Simulation summary

When gaseous GaF3(SMe2) (name: (dimethyl sulfide)trifluorogallium) is calculated with ωB97X-D3(BJ), the largest F-Ga-S angle is 103 degrees.